Simulation summary

revTPSS run on BaAl2HfO6 [I-42m, No. 121] finished: hole mass (harmonic mean over directions) = 0.943 m_e
GGA-PBE run on Ge3HfO8 [Immm, No. 71] finished: hole mass (harmonic mean over directions) = 1.631 m_e